First-principles data

- orthorhombic BaPdF5 (#71), +1% equibiaxial strain in (001): PBEsol electronic DOS in a window of about ±0.2 eV centered on the Fermi energy 0.089 states/eV per atom, E_strain 1.735 meV atom⁻¹, ⟨σ∥⟩ (tension positive) 1.535 GPa
- tetragonal Pb2OF2 (#137): PBE0@PBE theoretical lowest direct bandgap 4.796 eV